| Crystal | Symmetry | Case | Theory | Remark | Result | observed |
|---|---|---|---|---|---|---|
| Hf3Pt | Pm-3n | - | GGA-PBEsol | - | average volume per atom 18.9 Å³/atom | - |
| La2S3 | C2/m | Bi substituting for S (site 2 of 2), 16.7% Bi | HSE06 hybrid DFT | - | theoretical widest band gap in the vicinity of the Fermi level 0.737 eV; theoretical energy gap between occupied and unoccupied states 0.737 eV; cell spin magnetic moment 1 Bohr magnetons; max. atomic spin moment m_s 0.556 Bohr magnetons | undoped La2S3 (phase not stated): band gap 2.8 eV |
| Co3Ru3Ta2 | Pmm2 | - | HSEsol | - | N(E) within ~0.4 eV of E_F 0.655 states/eV per atom | - |
| HgS2Zr(11-20) surface | R-3m | film thickness 5.4 Å | SG4 | - | electron affinity χ 4.50 eV | - |
| AsGa2In2N3(11-20) surface | P3m1 | film thickness 8.9 Å | GGA-PBEsol | - | ionization energy 4.71 eV | - |
| Fe2O6ScSn | R3 | - | r2SCAN meta-GGA | - | a 5.246 angstrom; c lattice constant 14.04 angstrom | - |
| Mg3HfAu4 | P4/mmm | Cd substituting for Mg (site 1 of 2), 1 in 12 | optB88-vdW | - | N(E) within ~0.4 eV of E_F 0.469 states/eV per atom | - |
| La3LuO6 | R-3 | - | r2SCAN meta-GGA | - | a 10.10 angstrom; c lattice constant 11.67 angstrom | - |
| Ca2CrNbO6(010) surface | P21/c | film thickness 11.0 Å | GGA-PBEsol | not the ground state | total magnetic moment per atom 0.30 μB per atom | - |
| half-Heusler TiPtGe | F-43m | Re substituting for Pt, 1 in 8 | GGA-PBEsol | - | theoretical widest band gap in the vicinity of the Fermi level 0.778 eV; theoretical energy gap between occupied and unoccupied states 0.000 eV | - |
| ordered SnCd0.75Hg0.25Se2 | R3m | - | DFT-LDA | doubtful: it includes the strain energy of another functional's geometry | ΔH_mix relative to SnHgSe2 (R3m) and SnCdSe2 (R3m) -0.502 meV/atom | - |
| CoLaSr(001) surface | Cmcm | film thickness 5.9 Å | r²SCAN+SOC | doubtful: it includes the strain energy of another functional's geometry | surface energy per unit area 0.51 J/m2 | - |
| HfO2 | P42/nmc | Fe substituting for Hf, 12.5% Fe | r²SCAN+rVV10 | - | cell spin magnetic moment 4 Bohr magnetons; max. atomic spin moment m_s 3.327 Bohr magnetons | - |
| CoFeNi2Pt4 | I4/mmm | - | MACE-MPA-0 (machine-learned potential) | without LO-TO splitting | highest optical phonon frequency at Γ 234 1/cm | - |
| gallium antimonate | C2/m | - | MACE-MPA-0+D3(BJ) (machine-learned potential) | - | ΔE_f -1.73 eV atom⁻¹ | - |
| Ti4AgCu3Al4 | Amm2 | neutral Al vacancy (next to 1 Ag, 2 Al, 3 Cu and 6 Ti), 36-atom cell, from the pure elements | HSE06 hybrid DFT | doubtful: it includes the strain energy of another functional's geometry | energy of formation 2.51 eV | - |